## BaAl2I8 (space group P-4n2, no. 118)
diffusion Monte Carlo on cohesion (with LDA's fixed nodes) results
atomisation energy per atom calculated with diffusion QMC: 2.95 eV per atom

## TeO2F2 (space group P21/c, no. 14)
diffusion Monte Carlo on cohesion (with LDA's fixed nodes) results
atomisation energy per atom calculated with diffusion QMC: 3.15 eV per atom

## dicalcium silicide (Ca2Si) (space group P4/n, no. 85)
diffusion Monte Carlo on cohesion (with LDA's fixed nodes) results
atomisation energy per atom calculated with diffusion QMC: 3.09 eV per atom

## MgBe4CN2 (space group R-3m, no. 166)
diffusion Monte Carlo on cohesion (with LDA's fixed nodes) results
atomisation energy per atom calculated with diffusion QMC: 4.89 eV per atom

## cubic BAs (space group F-43m)
diffusion Monte Carlo on cohesion (with LDA's fixed nodes) results
atomisation energy per atom calculated with diffusion QMC: 4.67 eV per atom

## Ca2SbN3 (space group C2/m, no. 12)
diffusion Monte Carlo on cohesion (with LDA's fixed nodes) results
atomisation energy per atom calculated with diffusion QMC: 4.15 eV per atom

## ScMgCCl (space group P63mc)
diffusion Monte Carlo on cohesion (with LDA's fixed nodes) results
atomisation energy per atom calculated with diffusion QMC: 4.67 eV per atom

## C3H (space group R-3m)
diffusion Monte Carlo on cohesion (with LDA's fixed nodes) results
atomisation energy per atom calculated with diffusion QMC: 6.38 eV per atom

## MgAl2SiN4 (space group Pmn21, no. 31)
diffusion Monte Carlo on cohesion (with LDA's fixed nodes) results
atomisation energy per atom calculated with diffusion QMC: 5.61 eV per atom

## BaZrN2 (space group I-42d, no. 122)
diffusion Monte Carlo on cohesion (with LDA's fixed nodes) results
atomisation energy per atom calculated with diffusion QMC: 5.79 eV per atom

## Sr3(BO3)2 (space group R-3c)
diffusion Monte Carlo on cohesion (with LDA's fixed nodes) results
atomisation energy per atom calculated with diffusion QMC: 6.18 eV per atom

## barium aluminosilicate (BaAl2Si2O8) (space group P-3, no. 147)
diffusion Monte Carlo on cohesion (with LDA's fixed nodes) results
atomisation energy per atom calculated with diffusion QMC: 6.52 eV per atom

## Cs3SI (space group P4/nmm, no. 129)
diffusion Monte Carlo on cohesion (with LDA's fixed nodes) results
atomisation energy per atom calculated with diffusion QMC: 2.76 eV per atom

## B13As3 (space group P1, no. 1)
diffusion Monte Carlo on cohesion (with LDA's fixed nodes) results
atomisation energy per atom calculated with diffusion QMC: 5.59 eV per atom

## NaBa2BrO6 (space group Fm-3m, no. 225)
diffusion Monte Carlo on cohesion (with LDA's fixed nodes) results
atomisation energy per atom calculated with diffusion QMC: 3.65 eV per atom

## tristrontium aluminate (Sr3Al2O6) (space group I4/mmm, no. 139)
diffusion Monte Carlo on cohesion (with LDA's fixed nodes) results
atomisation energy per atom calculated with diffusion QMC: 5.84 eV per atom